DFT results

RbBa₄Sb₃O in I4/mcm, holes in the valence band
functional: HSE06 + spin-orbit coupling
S at carrier concentration 1e+18 cm⁻³ and T = 900 K: 702 uV/K
S at carrier concentration 1e+19 cm⁻³ and T = 900 K: 514 uV/K
S at carrier concentration 1e+20 cm⁻³ and T = 900 K: 316 uV/K
S at carrier concentration 1e+21 cm⁻³ and T = 900 K: 121 uV/K

ScNbIr₂Sb₂ (scandium niobium iridium antimonide) in Pmn2₁, n-type conduction
functional: HSE06 + spin-orbit coupling
S at carrier concentration 1e+18 cm⁻³ and T = 900 K: -535 uV/K
S at carrier concentration 1e+19 cm⁻³ and T = 900 K: -441 uV/K
S at carrier concentration 1e+20 cm⁻³ and T = 900 K: -251 uV/K
S at carrier concentration 1e+21 cm⁻³ and T = 900 K: -86 uV/K

α-PbO2-type MgF₂, holes in the valence band
functional: HSE06 + spin-orbit coupling
remark: The holes are so heavy that they may hop rather than move in bands, which the calculation assumes
S at carrier concentration 1e+18 cm⁻³ and T = 900 K: 946 uV/K
S at carrier concentration 1e+19 cm⁻³ and T = 900 K: 748 uV/K
S at carrier concentration 1e+20 cm⁻³ and T = 900 K: 550 uV/K
S at carrier concentration 1e+21 cm⁻³ and T = 900 K: 353 uV/K

ordered Sn₀.₇₅Ge₀.₂₅O₂ in Immm, holes in the valence band
functional: HSE06 + spin-orbit coupling
S at carrier concentration 1e+18 cm⁻³ and T = 900 K: 700 uV/K
S at carrier concentration 1e+19 cm⁻³ and T = 900 K: 502 uV/K
S at carrier concentration 1e+20 cm⁻³ and T = 900 K: 308 uV/K
S at carrier concentration 1e+21 cm⁻³ and T = 900 K: 140 uV/K

SrGa2Te4 in Cccm, electrons
functional: r2SCAN + spin-orbit coupling
remark: The undoped crystal's own electrons and holes change the coefficient by 10 μV/K or more up to 10¹⁸ per cm³ at 600 K and up to 10¹⁹ at 900 K, and the second set's often at heavier doping and lower temperature too. Those values hang on the gap, and on giving electrons and holes the same relaxation time. r2SCAN usually makes a gap too narrow. HSE06 gives these bands a gap of 0.85 eV
S at carrier concentration 1e+18 cm⁻³ and T = 900 K: -227 uV/K
S at carrier concentration 1e+19 cm⁻³ and T = 900 K: -250 uV/K
S at carrier concentration 1e+20 cm⁻³ and T = 900 K: -100 uV/K

TiPtSi (titanium platinum silicide) in Pnma, holes in the valence band
functional: r2SCAN + spin-orbit coupling
remark: The undoped crystal's own electrons and holes change the coefficient by 10 μV/K or more up to 10²¹ per cm³ at 300 K, up to 10²¹ at 600 K and up to 10²¹ at 900 K, and the second set's often at heavier doping and lower temperature too. Those values hang on the overlap, and on giving electrons and holes the same relaxation time. HSE06 gives these bands no gap
S at carrier concentration 1e+18 cm⁻³ and T = 900 K: 3 uV/K
S at carrier concentration 1e+19 cm⁻³ and T = 900 K: 4 uV/K
S at carrier concentration 1e+20 cm⁻³ and T = 900 K: 8 uV/K
S at carrier concentration 1e+21 cm⁻³ and T = 900 K: 40 uV/K

Cu₂ZnGeTe₃S in Cm, holes in the valence band
functional: r2SCAN + spin-orbit coupling
remark: The undoped crystal's own electrons and holes change the coefficient by 10 μV/K or more up to 10¹⁹ per cm³ at 300 K, up to 10²⁰ at 600 K and up to 10²⁰ at 900 K, and the second set's often at heavier doping and lower temperature too. Those values, of which some even have their sign reversed, hang on the overlap, and on giving electrons and holes the same relaxation time. r2SCAN can close a real gap. HSE06 gives these bands a gap of 0.41 eV
S at carrier concentration 1e+18 cm⁻³ and T = 900 K: -9 uV/K
S at carrier concentration 1e+19 cm⁻³ and T = 900 K: 4 uV/K
S at carrier concentration 1e+20 cm⁻³ and T = 900 K: 110 uV/K
S at carrier concentration 1e+21 cm⁻³ and T = 900 K: 127 uV/K

SrHfO3 in Imma, holes
functional: HSE06 + spin-orbit coupling
S at carrier concentration 1e+18 cm⁻³ and T = 900 K: 875 uV/K
S at carrier concentration 1e+19 cm⁻³ and T = 900 K: 677 uV/K
S at carrier concentration 1e+20 cm⁻³ and T = 900 K: 479 uV/K
S at carrier concentration 1e+21 cm⁻³ and T = 900 K: 284 uV/K

Ag₂InGaSe₄ (silver indium gallium selenide) in I-4, holes in the valence band
functional: r2SCAN + spin-orbit coupling
remark: The undoped crystal's own electrons and holes change the coefficient by 10 μV/K or more up to 10¹⁸ per cm³ at 600 K and up to 10¹⁹ at 900 K, and the second set's often at heavier doping and lower temperature too. Those values, of which some even have their sign reversed, hang on the gap, and on giving electrons and holes the same relaxation time. r2SCAN usually makes a gap too narrow. HSE06 gives these bands a gap of 1.15 eV
S at carrier concentration 1e+18 cm⁻³ and T = 900 K: -66 uV/K
S at carrier concentration 1e+19 cm⁻³ and T = 900 K: 467 uV/K
S at carrier concentration 1e+20 cm⁻³ and T = 900 K: 311 uV/K
S at carrier concentration 1e+21 cm⁻³ and T = 900 K: 148 uV/K

HfZr₂Ni₃PdAs₄ in Pm, n-type conduction
functional: HSE06 + spin-orbit coupling
S at carrier concentration 1e+18 cm⁻³ and T = 900 K: 0 uV/K
S at carrier concentration 1e+19 cm⁻³ and T = 900 K: 0 uV/K
S at carrier concentration 1e+20 cm⁻³ and T = 900 K: -4 uV/K
S at carrier concentration 1e+21 cm⁻³ and T = 900 K: -33 uV/K

ordered Mg₀.₅Zn₀.₅Te in Cm, n-type conduction
functional: HSE06 + spin-orbit coupling
S at carrier concentration 1e+18 cm⁻³ and T = 900 K: -463 uV/K
S at carrier concentration 1e+19 cm⁻³ and T = 900 K: -278 uV/K
S at carrier concentration 1e+20 cm⁻³ and T = 900 K: -154 uV/K

Sr₃B₂N₄ in Pm-3m, n-type conduction
functional: HSE06 + spin-orbit coupling
S at carrier concentration 1e+18 cm⁻³ and T = 900 K: -515 uV/K
S at carrier concentration 1e+19 cm⁻³ and T = 900 K: -319 uV/K
S at carrier concentration 1e+20 cm⁻³ and T = 900 K: -141 uV/K

Mg2Pb in Fm-3m, holes
functional: HSE06 + spin-orbit coupling
S at carrier concentration 1e+18 cm⁻³ and T = 900 K: -80 uV/K
S at carrier concentration 1e+19 cm⁻³ and T = 900 K: -77 uV/K
S at carrier concentration 1e+20 cm⁻³ and T = 900 K: -48 uV/K
S at carrier concentration 1e+21 cm⁻³ and T = 900 K: 54 uV/K

MoO₃ (molybdenum oxide) in Pnma, holes in the valence band
functional: r2SCAN + spin-orbit coupling
S at carrier concentration 1e+18 cm⁻³ and T = 900 K: 862 uV/K
S at carrier concentration 1e+19 cm⁻³ and T = 900 K: 664 uV/K
S at carrier concentration 1e+20 cm⁻³ and T = 900 K: 465 uV/K
S at carrier concentration 1e+21 cm⁻³ and T = 900 K: 268 uV/K

Hf₃Ir₅B₂ (hafnium iridium boride) in P4/mbm, holes in the valence band
functional: HSE06 + spin-orbit coupling
S at carrier concentration 1e+18 cm⁻³ and T = 900 K: -2 uV/K
S at carrier concentration 1e+19 cm⁻³ and T = 900 K: -2 uV/K
S at carrier concentration 1e+20 cm⁻³ and T = 900 K: -2 uV/K
S at carrier concentration 1e+21 cm⁻³ and T = 900 K: -5 uV/K

Cu₂CdSiSe₄ in I-42m, holes in the valence band
functional: r2SCAN + spin-orbit coupling
remark: The undoped crystal's own electrons and holes change the coefficient by 10 μV/K or more up to 10¹⁹ per cm³ at 900 K, and the second set's often at heavier doping and lower temperature too. Those values hang on the gap, and on giving electrons and holes the same relaxation time. r2SCAN usually makes a gap too narrow. HSE06 gives these bands a gap of 1.45 eV
S at carrier concentration 1e+18 cm⁻³ and T = 900 K: 47 uV/K
S at carrier concentration 1e+19 cm⁻³ and T = 900 K: 545 uV/K
S at carrier concentration 1e+20 cm⁻³ and T = 900 K: 372 uV/K
S at carrier concentration 1e+21 cm⁻³ and T = 900 K: 192 uV/K

Ce(AsO4)F in Pnma, holes
functional: HSE06 + spin-orbit coupling
S at carrier concentration 1e+18 cm⁻³ and T = 900 K: 788 uV/K
S at carrier concentration 1e+19 cm⁻³ and T = 900 K: 589 uV/K
S at carrier concentration 1e+20 cm⁻³ and T = 900 K: 392 uV/K
S at carrier concentration 1e+21 cm⁻³ and T = 900 K: 203 uV/K

Ca4V2O9 in P-3c1, holes
functional: r2SCAN + spin-orbit coupling
remark: The holes are so heavy that they may hop rather than move in bands, which the calculation assumes
S at carrier concentration 1e+18 cm⁻³ and T = 900 K: 856 uV/K
S at carrier concentration 1e+19 cm⁻³ and T = 900 K: 658 uV/K
S at carrier concentration 1e+20 cm⁻³ and T = 900 K: 459 uV/K
S at carrier concentration 1e+21 cm⁻³ and T = 900 K: 259 uV/K

Ba3GeO in Pnma, electrons
functional: r2SCAN + spin-orbit coupling
remark: The undoped crystal's own electrons and holes change the coefficient by 10 μV/K or more up to 10¹⁸ per cm³ at 600 K and up to 10¹⁹ at 900 K, and the second set's often at heavier doping and lower temperature too. Those values hang on the gap, and on giving electrons and holes the same relaxation time. r2SCAN usually makes a gap too narrow. HSE06 gives these bands a gap of 0.57 eV
S at carrier concentration 1e+18 cm⁻³ and T = 900 K: -25 uV/K
S at carrier concentration 1e+19 cm⁻³ and T = 900 K: -168 uV/K
S at carrier concentration 1e+20 cm⁻³ and T = 900 K: -230 uV/K
S at carrier concentration 1e+21 cm⁻³ and T = 900 K: -103 uV/K

BaSrMg2F8 in I-4, holes
functional: r2SCAN + spin-orbit coupling
remark: The holes are so heavy that they may hop rather than move in bands, which the calculation assumes
S at carrier concentration 1e+18 cm⁻³ and T = 900 K: 904 uV/K
S at carrier concentration 1e+19 cm⁻³ and T = 900 K: 706 uV/K
S at carrier concentration 1e+20 cm⁻³ and T = 900 K: 508 uV/K
S at carrier concentration 1e+21 cm⁻³ and T = 900 K: 310 uV/K

cubic ScF₃, holes in the valence band
functional: HSE06 + spin-orbit coupling
S at carrier concentration 1e+18 cm⁻³ and T = 900 K: 910 uV/K
S at carrier concentration 1e+19 cm⁻³ and T = 900 K: 712 uV/K
S at carrier concentration 1e+20 cm⁻³ and T = 900 K: 513 uV/K
S at carrier concentration 1e+21 cm⁻³ and T = 900 K: 315 uV/K

CaS₂O₃·6H₂O in P-1, holes in the valence band
functional: HSE06 + spin-orbit coupling
remark: The holes are so heavy that they may hop rather than move in bands, which the calculation assumes
S at carrier concentration 1e+18 cm⁻³ and T = 900 K: 827 uV/K
S at carrier concentration 1e+19 cm⁻³ and T = 900 K: 628 uV/K
S at carrier concentration 1e+20 cm⁻³ and T = 900 K: 430 uV/K
S at carrier concentration 1e+21 cm⁻³ and T = 900 K: 228 uV/K

YRhTeO6 in P-31c, holes
functional: HSE06 + spin-orbit coupling
remark: The holes are so heavy that they may hop rather than move in bands, which the calculation assumes
S at carrier concentration 1e+18 cm⁻³ and T = 900 K: 881 uV/K
S at carrier concentration 1e+19 cm⁻³ and T = 900 K: 682 uV/K
S at carrier concentration 1e+20 cm⁻³ and T = 900 K: 484 uV/K
S at carrier concentration 1e+21 cm⁻³ and T = 900 K: 285 uV/K

CsLi2(NH2)3 in Cmcm, holes
functional: HSE06 + spin-orbit coupling
S at carrier concentration 1e+18 cm⁻³ and T = 900 K: 729 uV/K
S at carrier concentration 1e+19 cm⁻³ and T = 900 K: 531 uV/K
S at carrier concentration 1e+20 cm⁻³ and T = 900 K: 334 uV/K
S at carrier concentration 1e+21 cm⁻³ and T = 900 K: 149 uV/K

In₂TeSe₂ in C2/m, n-type conduction
functional: HSE06 + spin-orbit coupling
S at carrier concentration 1e+18 cm⁻³ and T = 900 K: -552 uV/K
S at carrier concentration 1e+19 cm⁻³ and T = 900 K: -419 uV/K
S at carrier concentration 1e+20 cm⁻³ and T = 900 K: -240 uV/K
S at carrier concentration 1e+21 cm⁻³ and T = 900 K: -96 uV/K

CsPrS2 in R-3m, holes
functional: HSE06
S at carrier concentration 1e+18 cm⁻³ and T = 900 K: 791 uV/K
S at carrier concentration 1e+19 cm⁻³ and T = 900 K: 593 uV/K
S at carrier concentration 1e+20 cm⁻³ and T = 900 K: 397 uV/K
S at carrier concentration 1e+21 cm⁻³ and T = 900 K: 214 uV/K

Sc₃IrO₆ (scandium iridium oxide) in R-3, holes in the valence band
functional: HSE06 + spin-orbit coupling
remark: The holes are so heavy that they may hop rather than move in bands, which the calculation assumes
S at carrier concentration 1e+18 cm⁻³ and T = 900 K: 829 uV/K
S at carrier concentration 1e+19 cm⁻³ and T = 900 K: 630 uV/K
S at carrier concentration 1e+20 cm⁻³ and T = 900 K: 431 uV/K
S at carrier concentration 1e+21 cm⁻³ and T = 900 K: 229 uV/K

Sr₃Ga₃Ge₂TaO₁₄ in P321, holes in the valence band
functional: r2SCAN + spin-orbit coupling
remark: The holes are so heavy that they may hop rather than move in bands, which the calculation assumes
S at carrier concentration 1e+18 cm⁻³ and T = 900 K: 827 uV/K
S at carrier concentration 1e+19 cm⁻³ and T = 900 K: 628 uV/K
S at carrier concentration 1e+20 cm⁻³ and T = 900 K: 430 uV/K
S at carrier concentration 1e+21 cm⁻³ and T = 900 K: 230 uV/K

itsiite (Ba₂CaSi₄B₂O₁₄), holes in the valence band
functional: HSE06 + spin-orbit coupling
remark: The holes are so heavy that they may hop rather than move in bands, which the calculation assumes
S at carrier concentration 1e+18 cm⁻³ and T = 900 K: 869 uV/K
S at carrier concentration 1e+19 cm⁻³ and T = 900 K: 671 uV/K
S at carrier concentration 1e+20 cm⁻³ and T = 900 K: 472 uV/K
S at carrier concentration 1e+21 cm⁻³ and T = 900 K: 271 uV/K

LiBrO₄·3H₂O in P6₃mc, holes in the valence band
functional: HSE06 + spin-orbit coupling
S at carrier concentration 1e+18 cm⁻³ and T = 900 K: 851 uV/K
S at carrier concentration 1e+19 cm⁻³ and T = 900 K: 652 uV/K
S at carrier concentration 1e+20 cm⁻³ and T = 900 K: 454 uV/K
S at carrier concentration 1e+21 cm⁻³ and T = 900 K: 258 uV/K

Ca₄Sb₂Te in I-42d, n-type conduction
functional: HSE06 + spin-orbit coupling
S at carrier concentration 1e+18 cm⁻³ and T = 900 K: -792 uV/K
S at carrier concentration 1e+19 cm⁻³ and T = 900 K: -594 uV/K
S at carrier concentration 1e+20 cm⁻³ and T = 900 K: -396 uV/K
S at carrier concentration 1e+21 cm⁻³ and T = 900 K: -202 uV/K

Y₂(SO₄)₃ in R-3c, n-type conduction
functional: r2SCAN + spin-orbit coupling
remark: The electrons are so heavy that they may hop rather than move in bands, which the calculation assumes
S at carrier concentration 1e+18 cm⁻³ and T = 900 K: -862 uV/K
S at carrier concentration 1e+19 cm⁻³ and T = 900 K: -664 uV/K
S at carrier concentration 1e+20 cm⁻³ and T = 900 K: -466 uV/K
S at carrier concentration 1e+21 cm⁻³ and T = 900 K: -270 uV/K